Computed values

## amorphous form of InGaZnO4, In atom (bonded to 4 O; 3.32 Å from the defect) at an O vacancy (charge 0; the missing O was bonded to 2 Ga and 1 Zn; nearest metals Ga at 1.6 Å, Zn at 1.6 Å, Ga at 1.7 Å, Zn at 3.1 Å and In at 3.3 Å)
HSE06 on r2SCAN geometries results
remark: such values missed their lab check, which had only other elements; a learned potential made the glass
¹¹⁵In nuclear quadrupole coupling constant (C_Q): 182 MHz

## reaction Mo(N(CH3)2)2* + O* → Mo(CH3NCH2)(N(CH3)2)* + OH* on Mo(111)
rev-vdW-DF2 results
remark: this method puts whole depositions too far uphill
ΔEr (each adsorbed species calculated separately): 0.45 eV

## pristine (100) surface of TiN, reaction [C4H12NSi]* + Mo(NMe2)4 → NMe2* + [C4H12NSi]Mo(NMe2)3* (Mo(NMe2)4 = tetrakis(dimethylamido)molybdenum) at a full inhibitor layer of bis(dimethylamino)dimethylsilane (bound by SiMe2(NMe2)2 → SiC4H12N* + C2H6N*; 1.1 per nm²), less one molecule per cell,, 1.78 nm² cell, gas at 10 Pa
transition-state theory on r2SCAN+rVV10 results
remark: not checked against measurements; from a constrained structure, not a true saddle; with estimated vibrations
base-10 logarithm of the Arrhenius A factor for reaction from the adsorbed precursor state in s⁻¹ at 250 °C: 13.1
decadic logarithm of the rate coefficient in s⁻¹ for reaction out of the adsorbed state at 250 °C: -47.2

## B2 NiAl (Pm-3m), Mo on Ni's site
DFT-PBEsol results
remark: not checked against measurements
isotropic elastic dipole (positive for lattice expansion): 8.4 eV

## w-ZnO with 8.33% Se on the anion sublattice, stress-free, Zn48O44Se4 cell
DFT-PBEsol results
remark: not checked against measurements
c-axis longitudinal acoustic velocity with piezoelectric stiffening: 6.19 km s⁻¹

## the reaction Ru(tmm)(CO)3* + O* → Ru(CH2C(CH)CH2)(CO)3* + OH* on Ru(0001) precovered with 5.0 O per nm², 1.59 nm² cell, tmm: trimethylenemethane
harmonic transition-state theory on optB88-vdW//rev-vdW-DF2 results
remark: the same calculation in rev-vdW-DF2 missed its lab check on clean surfaces' barriers; may be too fast, as any rise to the separated fragments isn't counted
log₁₀(k1/s⁻¹), forward step, per site with θ = 1 for each adsorbed reactant, T = 200 °C: -1.8
log₁₀(k1/s⁻¹), forward step, per site with θ = 1 for each adsorbed reactant, T = 300 °C: 0.7
log₁₀(k1/s⁻¹), forward step, per site with θ = 1 for each adsorbed reactant, T = 400 °C: 2.5

## an isolated pair of neutral Ti and Sb atoms, lowest electronic state found, spin-unrestricted
scalar-relativistic Hartree-Fock results
remark: unlike r2SCAN's
net number of unpaired spins at a separation of 0.5 Å: 3
net number of unpaired spins at a separation of 1.1 Å: 3
net number of unpaired spins at a separation of 2 Å: 3

## Ca/Hf co-substituted wurtzite GaN with cation-site fractions of 25% Ca and 25% Hf, stress-free, one quasi-random Ga24Ca12Hf12N48 cell, single domain
DFT-PBEsol results
remark: not checked against measurements
C11: 207 GPa
C12: 120 GPa
C13: 107 GPa
C33: 153 GPa
C44: 60 GPa

## clean Co(0001) surface, reaction MoCl5 → MoCl4* + Cl* at a full inhibitor layer of aniline (bound by aniline → C6H6N* + ½ H2; 2.0 per nm²), less one molecule per cell,, 1.47 nm² cell
rev-vdW-DF2//r2SCAN+rVV10 results
remark: not checked against measurements; an unconfirmed saddle; its electronic state is in doubt
energy barrier with respect to the adsorbed state: -0.12 eV

## an O vacancy near the interface of amorphous Al2O3 on amorphous In3GaZn2O8, 6.7 Å into the amorphous In3GaZn2O8 from interface 2, total charge +1, reaction: H in the O vacancy → the vacancy + H on a nearby anion
HISS + transition-state theory with a kT/h prefactor results
remark: one path at one site in one model; not checked against measurements
log10(kf/s⁻¹) with zero-point energy correction at 125 °C: 6.9
log10(kf/s⁻¹) with zero-point energy correction at 400 °C: 9.6

## amorphous ternary oxide containing indium and zinc in a mole ratio of 1 to 1, In atom (bonded to 5 O; 2.68 Å from the defect) at interstitial H (charge -1; as a hydroxyl; nearest metals Zn at 2.5 Å, In at 2.6 Å, In at 2.7 Å, Zn at 2.8 Å and In at 2.8 Å)
DFT-r2SCAN results
remark: such values missed their lab check, which had only other elements; a learned potential made the glass; it may ionize in a larger cell; metals trap two of the electrons, and in HSE06 such forms are almost never as stable as charge +1; includes a lasting rearrangement of the glass
¹¹⁵In nuclear quadrupole coupling constant (C_Q): 137 MHz
EFG asymmetry parameter η: 0.56

## HZO (Pc, monoclinic), substitutional Cu impurity at the Hf site (Cu_Hf), net spin 1 μB at charge -2 and 0 μB at charge -3
DD-r2SCAN + one-dimensional multiphonon theory with HSE06 coupling results
remark: such values missed their lab check badly, and real capture can be far faster
direct non-radiative multiphonon capture cross-section for electrons at 300 K, defect initially in charge state -2: 8.2e-21 cm²

## amorphous In-Ga oxide (In:Ga = 2:1), O atom (bonded to 2 In and 1 Ga at 1.83 to 2.15 Å), defect-free, quenched sample 1
HSE06 on r2SCAN geometries results
remark: such values missed their lab check; a learned potential made the glass
NQCC C_Q for ¹⁷O: 5.47 MHz

## OH-terminated amorphous SiO2 (4.1 OH nm⁻²), reaction O-H* + Ru(EtCp)(dmpd) → O-Ru(EtCp)* + Hdmpd (Ru(EtCp)(dmpd) = (2,4-dimethylpentadienyl)(ethylcyclopentadienyl)ruthenium) at a full inhibitor layer of acetic acid (bound by AcOH + OH* → C2H3O2* + H2O; 3.4 per nm²), less one molecule per cell,, 1.45 nm² cell
r2SCAN+rVV10 results
remark: one patch of a glass that a learned potential made; the slab has a lower form
qB(reacting O, TS) from Bader charge analysis: -1.45 e
qB(reacting H, TS) from Bader charge analysis: 0.53 e
qB(reacting Ru, TS) from Bader charge analysis: 0.78 e
qB(reacting C, TS) from Bader charge analysis: -0.17 e

## elementary step CHCCHCHCCHO* + * → CHCCHCHC* + HCO* on W(110)
optB88-vdW//rev-vdW-DF2 results
remark: not checked against measurements
ΔEr (each adsorbed species calculated separately): -0.38 eV

## polar Pca2₁ phase of Hf0.5Zr0.5O2 with 6.25 cat.% Sb and compensating vacancies on 1.56% of O sites, stress-free, one quasi-random Hf15Zr15Sb2O63 cell
DFT-HSE06 results
average low-frequency dielectric constant at constant strain: 24.0
static dielectric constant along the long a axis at fixed strain: 21.7
static dielectric constant along b at fixed strain: 25.2
static dielectric constant along the polar c axis at fixed strain: 25.0

## vapor-phase conversion of IrF6 and Al(C2H5)3 into Ir(C2H5)F5 and Al(C2H5)2F by exchange of ligands
PW6B95-D3(BJ)//ωB97X-D3(BJ) results
remark: not checked against measurements; strong spin-orbit coupling is left out
enthalpy of reaction at 298 K: -232.4 kJ/mol

## amorphous ternary oxide containing indium and gallium in a mole ratio of 1 to 1, O atom (bonded to 1 In and 2 Ga; to 1 In and 3 Ga without the defect; 2.71 Å from the defect) at an O vacancy holding one H (charge +1; as H on metal; the missing O was bonded to 1 In and 2 Ga; nearest metals Ga at 1.7 Å, In at 2.2 Å, Ga at 2.8 Å, In at 3.4 Å and Ga at 3.6 Å)
DFT-r2SCAN results
remark: not checked against measurements; a learned potential made the glass; includes a lasting rearrangement of the glass; without the cell's charged background, about 0.2 eV higher per unit of positive charge; with the core hole its sign may differ
O 1s binding energy shift in the initial-state approximation, relative to the O mean in the pristine film: 0.44 eV
initial-state O 1s core-level shift (CLS) from the same atom's binding energy in the pristine structure: 0.16 eV

## wurtzite GaN (P63mc), Bi on Ga's site, neutral, 1e20 defects/cm³
HSE06 (partly with r2SCAN force constants) + T-matrix and Boltzmann transport results
remark: the same calculation in r2SCAN missed its lab check
mean rate of pure mass-difference scattering of phonons by defects at 1 THz: 0.20 ns⁻¹
mean rate of pure mass-difference scattering of phonons by defects at 1.5 THz: 1.3 ns⁻¹
mean rate of pure mass-difference scattering of phonons by defects at 2 THz: 6.2 ns⁻¹
mean rate of pure mass-difference scattering of phonons by defects at 3 THz: 130 ns⁻¹
mean rate of pure mass-difference scattering of phonons by defects at 4 THz: 77 ns⁻¹
mean rate of pure mass-difference scattering of phonons by defects at 6 THz: 35 ns⁻¹

## [Cu(CHN4)(H2O)2] (solvent: water), T-shaped, singlet, ligand bound by 1 ring N; ligand, in any protonation state: tetrazolate
ωB97M-V/SMD//B3LYP-D4 with no outer waters results
remark: a structure keeps a stray imaginary mode
WBI between Cu and the donor N atom in the ligand ring: 0.29
lowest Cu–O(H2O) WBI: 0.04
max. WBI(Cu–OH2): 0.18

## MnP-type RhSi(010) with one Cl adatom per surface cell, 142 Å² surface cell
r2SCAN + Boltzmann transport results
remark: this method missed its lab check on pure metals
1 − p, with p the Fuchs specularity parameter (0 for specular reflection): 0.730
surface-scattering contribution to the resistivity–thickness product per surface, thick-film limit, averaged over current directions: 145.48 μΩ cm nm
thickness-normalized surface resistivity contribution, Δρ·t per surface, thick film, [100] current direction: 241.48 μΩ cm nm
thickness-normalized surface resistivity contribution, Δρ·t per surface, thick film, [001] current direction: 49.47 μΩ cm nm
σd (diffuse scattering, per defect): -0.1 Å²
Δ(ρt)/nd with nd in nm⁻² (clean surface as reference): -0.14 μΩ cm nm

## gaseous Ir(allyl)(CO)3⁻, doublet, rearranged, anion of: (allyl)tricarbonyliridium
ωB97X-D3(BJ) results
minimum Ir-C distance: 1.877 angstrom

## Mo native oxide, modeled as a-MoO3 with 4.1 OH/nm², reaction EtOH → OEt* + H* (by O-H scission; EtOH = ethanol), 1.46 nm² cell
ωB97M-V//r2SCAN+rVV10 results
remark: not checked against measurements; one patch of a glass that a learned potential made
final-state energy with products adsorbed, relative to reactants at infinite separation: -0.79 eV

## baddeleyite-type hafnium dioxide, substitutional Na impurity at the Hf site (Na_Hf), charge -3, no free-carrier scattering, 1e20 defects/cm³
r2SCAN + T-matrix and Boltzmann transport results
remark: this method missed its lab check on dopants that give free carriers; the defect's scattering is probably a little low; the host's anharmonic force constants fit less well than usual
⟨τph-def⁻¹⟩ at 1.5 THz: 6.4 ns⁻¹
⟨τph-def⁻¹⟩ at 2 THz: 20 ns⁻¹
⟨τph-def⁻¹⟩ at 3 THz: 70 ns⁻¹
⟨τph-def⁻¹⟩ at 4 THz: 88 ns⁻¹
⟨τph-def⁻¹⟩ at 6 THz: 110 ns⁻¹
⟨τph-def⁻¹⟩ at 8 THz: 120 ns⁻¹